Computed values

PBEsol run on Ag4Cu3Al [#25], Cd_Ag center (next to 10 Ag and 2 Cu), with 12.5% cadmium finished: a-axis length = 2.819 Å, b = 8.815 Å, c-axis length = 4.729 Å, average distance from the impurity site to the 12 nearest atoms = 2.807 Å, relative change in volume per atom = 1.159 %
r2SCAN run on Nb4CrN5 [#139], (001)-oriented surface, 11.0 Å thin film (remark: not the ground state) finished: work function = 3.13 eV
SCAN run on NaCl, (001)-oriented surface, 8.4 Å thin film (remark: doubtful: it includes the strain energy of another functional's geometry) finished: surface energy = 0.21 J/m²; vs observed: surface energy = 0.3 J/m² ((001) face, extrapolated to 0 K, cleavage or contact angle)
r2SCAN run on chlorargyrite (AgCl), (001)-oriented surface, 8.4 Å thin film (remark: doubtful: it includes the strain energy of another functional's geometry) finished: surface energy = 0.25 J/m²